Simulation summary

| crystal | case | method | remark | soft-mode frequency along a [cm-1] | soft-mode frequency along b [cm-1] | soft-mode frequency along c [cm-1] | soft-mode share of the ionic permittivity along a | soft-mode share of the ionic permittivity along b | soft-mode share of the ionic permittivity along c |
|---|---|---|---|---|---|---|---|---|---|
| (Bi, Sc) co-substituted perovskite BaTiO3 (4 Bi on Ba sites and 4 Sc on Ti sites per 8 formula units) | one quasi-random cell, stress-free, space group Cc, pseudocubic axes a ≤ b ≤ c | PBEsol | the same calculation in r2SCAN+rVV10 missed its lab check; the cell is polar, so this may be a frozen ferroelectric's response | 125 | 125 | 177 | 0.18 | 0.18 | 0.08 |
| perovskite SrZrO3 with 2 Er for Zr and 1 O vacancy in 8 formula units | lowest arrangement found, stress-free, space group Pm, pseudocubic axes a ≤ b ≤ c | PBEsol | the same calculation in r2SCAN+rVV10 missed its lab check; the cell is polar, so this may be a frozen ferroelectric's response | 63 | 200 | 65 | 0.14 | 0.12 | 0.11 |
| (Bi, Li) co-doped CaTiO3 perovskite (1 Bi and 1 Li on Ca sites per 8 f.u.) | lowest arrangement found, stress-free, space group Pm, pseudocubic axes a ≤ b ≤ c | r2SCAN+rVV10 | this method missed its lab check; the perovskite cell's tilts and polarity may come from its cation order; the cell is polar, so this may be a frozen ferroelectric's response | 56 | 68 | 68 | 0.35 | 0.16 | 0.13 |